| Compound | System | Functional | Remark | Result |
|---|---|---|---|---|
| (100) surface of Si₀.₅Ge₀.₅ in the 2×1 reconstruction with one Cl at each end of every dimer | etch step (*Ge)SiCl3 → *GeCl + SiCl2(g) (SiCl2 leaving; once the site has reacted with 2 Cl2), at the Si that starts bonded to Cl at 2.07, Cl at 2.07, Cl at 2.08, Cl at 2.69 and Ge at 2.55 Å, whose 2.07 Å bond breaks, whose 2.55 Å bond breaks, 1.22 nm² cell | r2SCAN+rVV10 | includes the strain of a crowded layer; one random arrangement of the alloy | Ge-Cl distance at the transition state (a bond that the reaction forms) 2.36 Å; silicon–chlorine separation in the transition state for the bond that breaks 3.27 angstrom; silicon–germanium separation in the transition state for the bond that breaks 3.07 angstrom |
| germanium (100) surface, 2×1 dimer reconstruction, with one hydrogen atom on each dimer atom | reaction Ge-H* + SiH2Cl2 → Ge-Cl* + SiH3Cl, 1.28 nm² periodic slab model | r2SCAN+rVV10 | - | dTS(Ge–Cl) of the bond formed in the reaction 2.73 angstrom; dTS(Si–H) of the bond formed in the reaction 1.54 angstrom; Ge–H separation at the saddle point for the bond that breaks 1.86 angstrom; Si–Cl separation at the saddle point for the bond that breaks 2.47 angstrom; lower limit of the transition-state imaginary frequency 129 1/cm; zero-point correction to the activation energy measured from the separated reactants 0.00 eV |